## SiHMe3 adsorbed on fluorinated β-Ga2O3(010), with 2.9 terminal F and 8.7 bridging F per nm², adsorbed as the whole molecule, 0.73 per square nanometre
r2SCAN+rVV10 results
remark: the surface is metastable, as it has a lower form; at best metastable, as a reacted form is lower in r2SCAN+rVV10
shortest bond from adsorbate H to surface Ga: 1.71 Å
maximum adsorption-induced Si–H bond length change: 0.086 Å
maximum adsorption-induced Si–C bond length change: -0.021 Å